Calculated properties

tungsten telluride (WTe2), sheet, in-plane ε_xx = ε_yy = -0.8%
functional: LAK
EA: 3.49 eV